First-principles data

compound; case; method; remark; average number of bonds to the surface [per molecule]; mean bond length between adsorbate C and surface W [angstrom]
clean W(110) single-crystal surface; ordered monolayer of the carboxylic acid C12H24O2 (R-COOH → RCOO* + ½ H2, R = undecyl), 4.72 molecules per nm², 1 per cell; rev-vdW-DF2; a carboxylate has bent over, and binds through its carbon too; 6; 2.46